Simulation summary

Compound & Space group & Method & V/N [Å³/atom] \\
\hline
Zr4BiAs2P & P-6m2 & DFT (r2SCAN) & 21.4 \\